First-principles data

Crystal; Symmetry; Case; Method; Lowest ω_opt(Γ) (< 0 if imaginary) [cm-1]
Ir2PdLi3; Cmmm; with the lattice vectors of Ir2PdZn3; r²SCAN; 22.03